DFT results

At the DFT (r2SCAN) level, Mn on the Sc site (site 3 of 5) in ordered Sc₃Ga₀.₂₅Al₀.₇₅ (P4/mmm, tetragonal) (sublattice concentration 1/24) shows a mean density of states in a window of roughly ±0.4 eV centred on EF of 0.894 states/eV per atom, a spin polarization ratio near the Fermi energy of 47.28 %, a net spin magnetisation per cell of 8.388 Bohr magnetons and a maximum atom-resolved spin moment of 4.108 Bohr magnetons.
At the DFT (LDA) level, GaIr₂Ca₃ (R3̄c, rhombohedral) shows a mean density of states in a window of roughly ±0.4 eV centred on EF of 0.495 states/eV per atom.
According to DFT-PBEsol, a neutral Pd vacancy (site 1 of 4) in Sr3YPd8 (Cm) (36-atom cell) has a mean density of states in a window of roughly ±0.4 eV centred on EF of 0.502 states/eV per atom.
At the DFT (r2SCAN) level, S on the P site in PdSrP (P6₃/mmc, hexagonal) (sublattice concentration 1/8) (remark: doubtful) shows a mean density of states in a window of roughly ±0.4 eV centred on EF of 0.439 states/eV per atom.
At the rev-vdW-DF2 level, a neutral Mo-on-Ti antisite defect (site 2 of 2) in Al₅MoTi₂ (P4/mmm, tetragonal) (32 atoms/cell) shows a mean density of states in a window of roughly ±0.4 eV centred on EF of 0.667 states/eV per atom.
According to r2SCAN+rVV10, Cu on the Pd site in PdTi (P4/mmm, tetragonal) (sublattice concentration 1/16) has a mean density of states in a window of roughly ±0.4 eV centred on EF of 1.105 states/eV per atom.
At the DFT-PBEsol level, In substituting for Ge in Mn3Ge (P63/mmc) (1 in 6) shows a mean density of states in a window of roughly ±0.4 eV centred on EF of 1.266 states/eV per atom, a spin polarization ratio near the Fermi energy of 40.27 %, a net spin magnetisation per cell of 25.63 Bohr magnetons and a maximum atom-resolved spin moment of 1.479 Bohr magnetons.
At the r2SCAN+SOC level, ZrHf₂ScN₄ (P2/m, monoclinic) shows a mean density of states in a window of roughly ±0.4 eV centred on EF of 0.281 states/eV per atom.
At the LAK level, AuRhMn₂Sb₂ (P4̄m2, tetragonal) (remark: doubtful) shows a mean density of states in a window of roughly ±0.4 eV centred on EF of 0.336 states/eV per atom.
According to DFT-PBEsol, Co5Cu2 (P3m1) has a mean density of states in a window of roughly ±0.4 eV centred on EF of 0.869 states/eV per atom, a spin polarization ratio near the Fermi energy of -49.39 % and a maximum atom-resolved spin moment of 1.645 Bohr magnetons.
According to hybrid DFT (HSE06), a neutral Ca interstitial in Ca2Ag4Al5 (Fmmm) (33-atom cell) has a mean density of states in a window of roughly ±0.4 eV centred on EF of 0.281 states/eV per atom.
According to SOGGA, CoMn₂V₃ (P4/mmm, tetragonal) has a mean density of states in a window of roughly ±0.4 eV centred on EF of 0.842 states/eV per atom, a spin polarization ratio near the Fermi energy of 29.32 % and a maximum atom-resolved spin moment of 1.211 Bohr magnetons.
At the DFT (r2SCAN) level, Ti substituting for Zr (9-fold site) in Zr3Ga5 (Cmcm) (1 in 12) shows a mean density of states in a window of roughly ±0.4 eV centred on EF of 0.359 states/eV per atom.
According to hybrid DFT (HSE06), ZnSr₄ (I4/mmm, tetragonal) has a mean density of states in a window of roughly ±0.4 eV centred on EF of 0.913 states/eV per atom.
According to OFR2, AlCu₄WTi₂ (P2₁/m, monoclinic) has a mean density of states in a window of roughly ±0.4 eV centred on EF of 0.651 states/eV per atom.
At the r2SCAN+rVV10 level, neutral interstitial Zr in PdPt₃Zr₂Si₄ (P4̄m2, tetragonal) (40 atoms/cell) shows a mean density of states in a window of roughly ±0.4 eV centred on EF of 0.395 states/eV per atom.
At the DFT-PBEsol level, In on the Al site (13-fold site) in Al₄Zr₅ (P6₃/mcm, hexagonal) (sublattice concentration 1/16) shows a mean density of states in a window of roughly ±0.4 eV centred on EF of 0.864 states/eV per atom.
At the hybrid DFT (HSE06) level, a neutral Cu-on-Ag antisite defect (4-fold site) in Al₄CuAg₃La₂ (P4̄m2, tetragonal) (40 atoms/cell) shows a mean density of states in a window of roughly ±0.4 eV centred on EF of 0.514 states/eV per atom.
At the DFT (r2SCAN) level, Pb on the Al site (next to 10 Al, 1 Mo and 1 Ta) in Al₇Co₃MoTa (P1, triclinic) (sublattice concentration 1/21) shows a mean density of states in a window of roughly ±0.4 eV centred on EF of 0.662 states/eV per atom.
According to hybrid DFT (HSE06), a neutral Si-on-C antisite defect in ordered Zr₂CSi₀.₅Sn₀.₅ (P6̄m2, hexagonal) (32 atoms/cell) has a mean density of states in a window of roughly ±0.4 eV centred on EF of 0.286 states/eV per atom.
At the DFT (LDA) level, Ru on the Co site (next to 6 Co, 3 Fe and 3 Ni) in Ni₃CoFe (P3m1, trigonal) (doped with 25% ruthenium) shows a mean density of states in a window of roughly ±0.4 eV centred on EF of 1.399 states/eV per atom, a spin polarization ratio near the Fermi energy of -33.27 %, a net spin magnetisation per cell of 19.3 Bohr magnetons and a maximum atom-resolved spin moment of 2.232 Bohr magnetons.
According to r2SCAN+rVV10, Ir on the Co site in Bi₂CoHf₄ (C2/c, monoclinic) (sublattice concentration 1/4) has a mean density of states in a window of roughly ±0.4 eV centred on EF of 0.656 states/eV per atom.
At the HISS level, Si on the Sb site in half-Heusler NiErSb (sublattice concentration 1/8) (remark: doubtful: the run may have ended in a false, metastable or unconverged electronic or spin state) shows a mean density of states in a window of roughly ±0.4 eV centred on EF of 0.258 states/eV per atom, a spin polarization ratio near the Fermi energy of -57.12 % and a net spin magnetisation per cell of 24.28 Bohr magnetons.
According to HISS, Ag substituting for Cu in Pt2CuAl (Pmmm) (1 in 8) has a mean density of states in a window of roughly ±0.4 eV centred on EF of 0.183 states/eV per atom.